{"compound": "Bi2CdO4", "space_group": "I41/amd", "method": "r2SCAN", "E(VB) − E(VB−1) [eV]": 0.00}
{"compound": "CsPbLaO3 (cesium lead lanthanum oxide)", "space_group": "P21/m", "method": "r2SCAN+rVV10", "E(VB) − E(VB−1) [eV]": 0.00}
{"compound": "ScTc2O8Cl", "space_group": "P-3m1", "method": "r2SCAN", "E(VB) − E(VB−1) [eV]": 0.00}
{"compound": "HgTiTeO6", "space_group": "P-31c", "method": "r2SCAN", "E(VB) − E(VB−1) [eV]": 0.37}
{"compound": "C16H13FO2S", "space_group": "P-1", "method": "r2SCAN+rVV10", "E(VB) − E(VB−1) [eV]": 0.11}
{"compound": "Hg2SnSe4", "space_group": "I-42m", "method": "r2SCAN+rVV10", "E(VB) − E(VB−1) [eV]": 0.00}
{"compound": "Rb2Tl2PoO6", "space_group": "C2/m", "method": "r2SCAN", "E(VB) − E(VB−1) [eV]": 0.84}
{"compound": "Na2AgAsS4", "space_group": "I-4", "method": "r2SCAN+rVV10", "E(VB) − E(VB−1) [eV]": 0.75}
{"compound": "silver dithionate", "space_group": "P21/c", "method": "r2SCAN", "E(VB) − E(VB−1) [eV]": 0.00}
{"compound": "Na2BaCeCl8 (sodium barium cerium chloride)", "space_group": "P2/m", "method": "r2SCAN+rVV10", "E(VB) − E(VB−1) [eV]": 0.33}
{"compound": "Li2ZrI6 (lithium zirconium iodide)", "space_group": "R-3", "method": "r2SCAN+rVV10", "E(VB) − E(VB−1) [eV]": 0.00}
{"compound": "Rb5TlI6 (rubidium thallium iodide)", "space_group": "C2/m", "method": "r2SCAN+rVV10", "E(VB) − E(VB−1) [eV]": 0.35}